DFT results

Task: estimate the DFT-PBEsol result for Sr_K in RuYKH6 in F-43m (1 of 8 replaced) (remark: doubtful: the moment doesn't fit the electron count, so bands are partly filled on this k-mesh).
Answer: net spin magnetisation per cell 0.768 Bohr magnetons and largest atomic spin magnetic moment 0.037 Bohr magnetons